First-principles data

With MACE-MPA-0 (machine-learned potential), we obtain for TiTaO4 in I-4m2 an average volume per atom of 12.5 A^3/atom. With GFN1-xTB (tight binding), we obtain for Cr(Mo) (site 1 of 4) in Mo4S7Se in Cm (with 12.5% chromium) (remark: doubtful: it relaxed to a cell whose proportions differ from the given one's by over 8%) a theoretical widest DOS gap near the Fermi level E_F of 0.383 eV and a theoretical E_gap (HOMO-LUMO) of 0.383 eV.